Relaxed structures from a DFT study of Sc on Hf's site next to interstitial Cu in HfO2 (P21/c)

They can include metastable forms, forms that only their symmetry keeps from distorting, and reference structures, such as a clean host or a free molecule. Many lattices were held, and may come from another functional. Learned potentials proposed many of the starting structures, and made any amorphous part.

A supercell with the defect (1 Cu, 47 Hf, 96 O and 1 Sc atoms, charge -2), relaxed in r2SCAN:
145
Lattice="-4.2489 10.3633 -5.2169 4.2489 10.3633 5.2169 11.0918 -5.1816 -5.2374" pbc="T T T"
Hf 7.735 5.415 -8.95
O 6.166 6.519 -7.936
O 6.658 3.852 -7.76
O 6.656 9.025 -7.723
O 8.457 0.896 -7.064
O 3.361 6.054 -7.027
O 8.483 6.051 -7.044
O 8.479 11.223 -7.047
Hf 5.088 4.957 -6.752
Hf 5.085 10.143 -6.763
Hf 7.315 2.403 -6.345
Hf 7.298 7.546 -6.319
Hf 2.184 7.557 -6.318
O 3.927 3.463 -6.089
O 9.054 3.463 -6.056
O 9.017 8.639 -6.05
O 8.985 -1.727 -6.019
O -1.166 8.57 -6.038
O 3.905 8.648 -6.037
O 5.841 1.228 -5.393
O 10.854 6.445 -5.352
O 5.73 11.615 -5.354
O 10.85 11.614 -5.372
O 10.806 -3.94 -5.305
O 10.85 1.276 -5.342
O 0.617 6.445 -5.327
O 5.715 6.444 -5.335
O 0.617 11.631 -5.334
O 6.299 3.957 -5.172
O 1.113 9.12 -5.108
O 6.22 9.095 -5.128
O 8.05 12.069 -4.457
O 8.072 1.73 -4.428
O 2.92 6.939 -4.412
O 8.045 6.891 -4.438
O -2.189 12.104 -4.406
O 2.941 12.082 -4.434
Sc 4.797 2.753 -4.253
Hf 9.763 7.98 -4.154
Hf 9.766 13.165 -4.159
Hf 9.767 -2.387 -4.139
Hf 9.773 2.818 -4.149
Hf -0.468 8 -4.133
Hf 4.652 7.996 -4.139
Hf -0.474 13.164 -4.145
Hf 4.655 13.17 -4.148
Hf 6.874 0.225 -3.712
Hf 11.986 0.215 -3.724
Hf 6.851 5.387 -3.71
Hf 11.998 5.406 -3.704
Hf 1.735 5.452 -3.684
Hf 1.761 10.592 -3.7
Hf 6.875 10.573 -3.74
Hf 11.991 10.571 -3.728
Hf 6.862 15.757 -3.706
O 3.523 4.367 -3.478
O 8.593 14.684 -3.451
O 8.592 -0.867 -3.428
Cu 2.392 2.787 -3.417
O 8.589 4.323 -3.436
O -1.629 9.511 -3.43
O 3.483 9.504 -3.419
O 8.584 9.467 -3.442
O 3.473 14.661 -3.418
O 10.404 11.698 -2.768
O 5.329 1.308 -2.715
O 10.42 1.329 -2.746
O 5.297 6.533 -2.73
O 10.398 6.52 -2.742
O 0.178 6.575 -2.708
O 0.196 11.706 -2.722
O 5.314 11.69 -2.745
O 5.29 16.876 -2.725
O 5.812 -1.348 -2.505
O 10.885 3.841 -2.515
O 5.837 3.876 -2.49
O 5.797 9.037 -2.509
O 10.891 9.029 -2.506
O 0.691 9.06 -2.496
O 0.683 14.207 -2.497
O 5.793 14.204 -2.523
O 0.53 4 -2.432
O 7.659 11.254 -1.933
O 7.642 0.889 -1.822
O 12.661 6.003 -1.775
O 2.515 6.074 -1.815
O 7.619 6.075 -1.818
O 2.521 11.252 -1.814
O 2.495 16.391 -1.806
O 2.418 0.697 -1.649
Hf 4.217 -0.223 -1.523
Hf -0.96 4.984 -1.476
Hf 4.241 4.959 -1.546
Hf 9.326 4.969 -1.541
Hf -0.878 10.164 -1.527
Hf 4.237 10.157 -1.515
Hf 9.339 10.153 -1.542
Hf -0.888 15.322 -1.53
Hf 4.228 15.317 -1.522
Hf 1.297 2.389 -1.15
Hf 6.426 2.376 -1.12
Hf 11.547 2.369 -1.116
Hf 11.529 7.547 -1.09
Hf 1.324 7.569 -1.086
Hf 6.432 7.571 -1.087
Hf 1.358 12.746 -1.065
Hf 6.493 12.702 -1.128
Hf 1.332 17.917 -1.103
O 13.256 3.428 -0.821
O 3.041 3.479 -0.816
O 8.157 3.467 -0.819
O 3.034 8.666 -0.806
O 8.143 8.668 -0.804
O 3.068 13.827 -0.781
O 4.87 6.435 -0.128
O 9.964 6.43 -0.12
O 4.884 11.644 -0.133
O 0.21 3.93 0.138
O 5.357 3.922 0.102
O 10.472 3.92 0.093
O 0.254 9.12 0.115
O 5.342 9.127 0.105
O 10.456 9.096 0.112
O 0.236 14.283 0.109
O 5.402 14.328 0.085
O 0.253 19.459 0.108
O 7.436 11.809 0.547
O 2.078 6.891 0.791
O 7.178 6.898 0.8
O 12.273 6.912 0.812
O 2.089 12.065 0.81
O 2.062 17.273 0.807
Hf 3.797 8.005 1.085
Hf 8.886 8.008 1.094
Hf 3.875 13.151 1.14
Hf 6.002 5.389 1.512
Hf 6 10.667 1.595
O 2.615 4.314 1.798
O 2.572 9.449 1.823
O 7.715 9.472 1.84
O 2.574 14.66 1.809
O 4.438 6.502 2.478
O 4.205 11.626 2.571
O 4.9 9.005 2.718
Hf 3.345 10.137 3.722
